compound	space group	theory	result
TaRu3	I4/mmm	DFT-r2SCAN	field gradient Vzz (Ta) -0.91 ×10²¹ V/m²; field gradient's asymmetry (Ta) 0.00; quadrupole coupling size (Ta) 69.9 MHz; highest NQR line (Ta) 15.0 MHz
Na3Ce3ThS8	R-3m	r²SCAN+rVV10	electron density of states mass 11 m_e; effective density of conduction states at 300 K 8.6e+20 per cm³; distance to the next conduction band of its spin 0.00 eV; distance to the conduction bottom of the other spin 0.04 eV; hole density of states mass 19 m_e; effective density of valence states at 300 K 2e+21 per cm³